First-principles data

Q: What does r²SCAN give for monoclinic TaSbO5 in #15?
A: The rms displacement of O along the a axis at 298 K is 0.083 angstrom, the RMS atomic displacement (O, b axis, 298 K) is 0.079 angstrom and the r.m.s. amplitude of thermal vibration of O along the c-axis at T = 298 K is 0.093 angstrom.

Task: estimate the r²SCAN result for orthorhombic Ca3Ga4O9 in #35.
Answer: rms displacement of Ca along the a axis at 298 K 0.101 angstrom, RMS atomic displacement (Ca, b axis, 298 K) 0.093 angstrom, r.m.s. amplitude of thermal vibration of Ca along the c-axis at T = 298 K 0.085 angstrom, rms displacement of Ga along the a axis at 298 K 0.074 angstrom, RMS atomic displacement (Ga, b axis, 298 K) 0.075 angstrom and r.m.s. amplitude of thermal vibration of Ga along the c-axis at T = 298 K 0.073 angstrom

Q: What does r²SCAN give for tetragonal LaAu2Si2 in #139?
A: The r.m.s. amplitude of thermal vibration of La along the c-axis at T = 298 K is 0.079 angstrom, the u_rms of La perpendicular to c at 298 K is 0.077 angstrom, the r.m.s. amplitude of thermal vibration of Au along the c-axis at T = 298 K is 0.102 angstrom, the u_rms of Au perpendicular to c at 298 K is 0.101 angstrom, the r.m.s. amplitude of thermal vibration of Si along the c-axis at T = 298 K is 0.080 angstrom and the u_rms of Si perpendicular to c at 298 K is 0.088 angstrom.

Q: What does r²SCAN give for trigonal MgTiTeO6 in #163?
A: The r.m.s. amplitude of thermal vibration of Mg along the c-axis at T = 298 K is 0.082 angstrom, the u_rms of Mg perpendicular to c at 298 K is 0.087 angstrom, the r.m.s. amplitude of thermal vibration of Ti along the c-axis at T = 298 K is 0.093 angstrom, the u_rms of Ti perpendicular to c at 298 K is 0.063 angstrom, the r.m.s. amplitude of thermal vibration of Te along the c-axis at T = 298 K is 0.067 angstrom and the u_rms of Te perpendicular to c at 298 K is 0.057 angstrom.

Q: What does r²SCAN give for monoclinic Na2Tm2B2TeO10 in #14?
A: The rms displacement of O along the a axis at 298 K is 0.084 angstrom, the RMS atomic displacement (O, b axis, 298 K) is 0.089 angstrom and the r.m.s. amplitude of thermal vibration of O along the c-axis at T = 298 K is 0.082 angstrom.

Task: estimate the r²SCAN result for orthorhombic Ta3S2 in #39.
Answer: rms displacement of Ta along the a axis at 298 K 0.055 angstrom, RMS atomic displacement (Ta, b axis, 298 K) 0.058 angstrom, r.m.s. amplitude of thermal vibration of Ta along the c-axis at T = 298 K 0.058 angstrom, rms displacement of S along the a axis at 298 K 0.066 angstrom, RMS atomic displacement (S, b axis, 298 K) 0.069 angstrom and r.m.s. amplitude of thermal vibration of S along the c-axis at T = 298 K 0.069 angstrom

Task: estimate the r2SCAN+U result for orthorhombic Cs2FeO4 in #62.
Answer: rms displacement of Cs along the a axis at 298 K 0.148 angstrom, RMS atomic displacement (Cs, b axis, 298 K) 0.144 angstrom, r.m.s. amplitude of thermal vibration of Cs along the c-axis at T = 298 K 0.145 angstrom, rms displacement of Fe along the a axis at 298 K 0.122 angstrom, RMS atomic displacement (Fe, b axis, 298 K) 0.120 angstrom and r.m.s. amplitude of thermal vibration of Fe along the c-axis at T = 298 K 0.119 angstrom

Q: What does r²SCAN give for monoclinic Ca3Zn2P4 in #12?
A: The rms displacement of Ca along the a axis at 298 K is 0.099 angstrom, the RMS atomic displacement (Ca, b axis, 298 K) is 0.096 angstrom, the r.m.s. amplitude of thermal vibration of Ca along the c-axis at T = 298 K is 0.099 angstrom, the rms displacement of Zn along the a axis at 298 K is 0.098 angstrom, the RMS atomic displacement (Zn, b axis, 298 K) is 0.094 angstrom and the r.m.s. amplitude of thermal vibration of Zn along the c-axis at T = 298 K is 0.097 angstrom.